{"compound": "Ag", "space_group": "Fm-3m", "system": "Li substituting for Ag, 6.25% Li", "method": "GGA-PBEsol", "average DOS within approximately ±0.4 eV of the Fermi level [states/eV per atom]": 0.250}
{"compound": "C1 N2 Nb3", "space_group": "P-6m2", "method": "GGA-PBE", "average DOS within approximately ±0.4 eV of the Fermi level [states/eV per atom]": 0.380}
{"compound": "In8 La3 Pb1", "space_group": "Pmmm", "system": "Cd_In defect (site 3 of 5), 12.5% Cd-doped", "method": "PBE+D3", "remark": "doubtful", "average DOS within approximately ±0.4 eV of the Fermi level [states/eV per atom]": 0.448}
{"compound": "GeSn4", "space_group": "C2/m", "method": "GGA-PBEsol", "average DOS within approximately ±0.4 eV of the Fermi level [states/eV per atom]": 0.109}
{"compound": "ordered Mg0.5Cd0.5Ag", "space_group": "Fm-3m", "system": "neutral Cd_Ag defect, supercell size: 32 atoms", "method": "RPBE", "average DOS within approximately ±0.4 eV of the Fermi level [states/eV per atom]": 0.264}
{"compound": "Ge2 Ir1 Ni3 Si2", "space_group": "I4mm", "system": "neutral Si_Ge defect (6-fold site), supercell size: 32 atoms", "method": "GGA-PBE", "average DOS within approximately ±0.4 eV of the Fermi level [states/eV per atom]": 0.244}
{"compound": "ordered W0.5Mo0.5Te2", "system": "In_Mo defect in a sheet, 1 out of 6", "method": "r2SCAN+rVV10", "average DOS within approximately ±0.4 eV of the Fermi level [states/eV per atom]": 0.274}
{"compound": "Pd2Si (palladium silicide)", "space_group": "P-62m", "method": "r²SCAN", "average DOS within approximately ±0.4 eV of the Fermi level [states/eV per atom]": 0.204}
{"compound": "Co1 Fe1 Si1 V1", "space_group": "F-43m", "system": "neutral Co_Fe defect, supercell size: 32 atoms", "method": "GGA-PBE", "average DOS within approximately ±0.4 eV of the Fermi level [states/eV per atom]": 0.676, "spin polarization near the Fermi level [%]": 56.65, "total spin magnetic moment of the cell [Bohr magnetons]": 16.38, "highest spin moment of any atom [Bohr magnetons]": 1.171}
{"compound": "Co2 Fe3 Ni1", "space_group": "Cmmm", "method": "r²SCAN", "average DOS within approximately ±0.4 eV of the Fermi level [states/eV per atom]": 0.688, "spin polarization near the Fermi level [%]": -60.87, "highest spin moment of any atom [Bohr magnetons]": 3.034}
{"compound": "Al1 Cu1 Nb2", "space_group": "Pmmm", "system": "in-plane biaxial strain of +1%, (001)-oriented, i.e. {100} in the tetragonal setting", "method": "GGA-PBEsol", "average DOS within approximately ±0.4 eV of the Fermi level [states/eV per atom]": 0.640}
{"compound": "Cs2 F6 Nb1", "space_group": "P-3m1", "method": "GGA-PBE", "remark": "doubtful", "average DOS within approximately ±0.4 eV of the Fermi level [states/eV per atom]": 0.586}
{"compound": "Au2 In3 Sb1", "space_group": "R3m", "system": "biaxially strained by +2% in the ordered crystal's own (0001) plane", "method": "optB88-vdW", "remark": "doubtful", "average DOS within approximately ±0.4 eV of the Fermi level [states/eV per atom]": 0.339}
{"compound": "C7 Ta5 Zr2", "space_group": "C2/m", "system": "P_C defect (site 3 of 4), 1 out of 21", "method": "r²SCAN", "average DOS within approximately ±0.4 eV of the Fermi level [states/eV per atom]": 0.277}
{"compound": "Bi1 Sb3 Te6", "space_group": "Cm", "system": "neutral V_Te defect (next to 1 Bi and 2 Sb), supercell size: 30 atoms", "method": "PBE+rVV10L", "remark": "doubtful: the average over energy may be far from the value at the Fermi level itself, and can even change the other way", "average DOS within approximately ±0.4 eV of the Fermi level [states/eV per atom]": 0.186}
{"compound": "Ag1 Au3 In1", "space_group": "P3m1", "method": "r²SCAN", "remark": "doubtful", "average DOS within approximately ±0.4 eV of the Fermi level [states/eV per atom]": 0.364}
{"compound": "TaWMo2P4", "space_group": "Amm2", "system": "S substituting for P (next to 3 Mo, 1 Ta and 2 W), 12.5% S", "method": "GGA-PBEsol", "average DOS within approximately ±0.4 eV of the Fermi level [states/eV per atom]": 0.459}
{"compound": "Ti5CP4", "space_group": "C2/m", "system": "neutral P vacancy (site 1 of 2), 30-atom cell", "method": "optB88-vdW", "average DOS within approximately ±0.4 eV of the Fermi level [states/eV per atom]": 0.559}
{"compound": "Co3 Ge1 Ni1 Si3", "space_group": "R3", "system": "neutral V_Ni defect, supercell size: 32 atoms", "method": "GGA-PBEsol", "average DOS within approximately ±0.4 eV of the Fermi level [states/eV per atom]": 0.365}
{"compound": "Hg1 Pt1 Sn1", "space_group": "F-43m", "system": "Zn_Pt defect, 1 out of 8", "method": "GGA-PBEsol", "average DOS within approximately ±0.4 eV of the Fermi level [states/eV per atom]": 0.390}
{"compound": "WTiO4", "space_group": "Pnc2", "method": "r²SCAN", "average DOS within approximately ±0.4 eV of the Fermi level [states/eV per atom]": 0.632}
{"compound": "delta-molybdenum mononitride", "space_group": "P6_3mc", "system": "neutral V_Mo defect (site 2 of 2), supercell size: 32 atoms", "method": "revPBE", "average DOS within approximately ±0.4 eV of the Fermi level [states/eV per atom]": 0.437}
{"compound": "Ir1 O4 Ti1", "space_group": "Pmmm", "method": "GGA-PBE", "average DOS within approximately ±0.4 eV of the Fermi level [states/eV per atom]": 0.265}
{"compound": "Ti2HfCN2", "space_group": "P3m1", "system": "V substituting for Ti (next to 3 C and 3 N), 25% V", "method": "SCAN", "average DOS within approximately ±0.4 eV of the Fermi level [states/eV per atom]": 0.375}